DFT results

MgIr₂In in #123, neutral In vacancy, 32-atom supercell, referenced to the pure elements by SevenNet-l3i5 (machine-learned potential) -> formation energy 3.49 eV
WCrB in #71, neutral W on the Cr site, 30-atom supercell, referenced to the pure elements by PET-OMat-S (machine-learned potential) -> formation energy 1.04 eV
Ca₂GaAl in #63, In replacing Ga, substitution level 1/8 by BEEF-vdW (remark: doubtful: it includes the strain energy of another functional's geometry) -> substitution energy 0.31 eV
Mn₂Fe in #12, (100) face, film 17.3 angstroms in thickness by GGA-PBEsol -> mean distance to the nearest neighbour 2.345 Å, distance between the film's outermost nuclei 16.05 Å, shortest distance between two atoms 2.270 Å